Simulation summary

When BaIn3Bi3 (space group R-3) is calculated with r2SCAN+rVV10, the average volume per atom is 35.8 Å³ per atom.
We ran r2SCAN on KGaSi (space group P-6m2) and found that its average volume per atom is 27.0 Å³ per atom.
We ran r2SCAN on Ta2NiRu5B2 (space group P4/mbm) and found that its average volume per atom is 12.5 Å³ per atom.
We ran r2SCAN on ScMg4 (space group I4/mmm) and found that its average volume per atom is 22.9 Å³ per atom.
We ran r2SCAN+rVV10 on C10H13BrN2O4 (space group P21) and found that its average volume per atom is 10.0 Å³ per atom.
We ran r2SCAN on LiY4AgO8 (space group Cmmm) and found that its average volume per atom is 12.5 Å³ per atom.
We ran r2SCAN on LaCuAl11 (space group C2/m) and found that its average volume per atom is 17.2 Å³ per atom.
When MgRuP (space group P-62m) is calculated with r2SCAN, the average volume per atom is 14.1 Å³ per atom.
We ran r2SCAN on SrLaAg2Ge2 (space group P-3m1) and found that its average volume per atom is 25.0 Å³ per atom.
When Ni3PtSi4 (space group Pmm2) is calculated with r2SCAN, the average volume per atom is 12.2 Å³ per atom.
We ran r2SCAN on Th2Np2N7 (space group Fd-3m) and found that its average volume per atom is 14.6 Å³ per atom.
We ran r2SCAN on Gd3Ir (space group Pnma) and found that its average volume per atom is 28.0 Å³ per atom.